First-principles data

We ran DFT (r2SCAN) on amorphous Fe–P–C (77 at.% Fe, 16 at.% P and 7 at.% C) (remark: a learned potential made the glass) and found that its vibrational specific heat (harmonic, T = 500 K) is 0.488 kJ/(kg K) and its vibrational specific heat (harmonic, T = 600 K) is 0.495 kJ/(kg K). We ran r2SCAN+rVV10 on amorphous La0.61Hf0.39Ox (remark: a learned potential made the glass) and found that its mass density ρm is 7.34 g/cm³.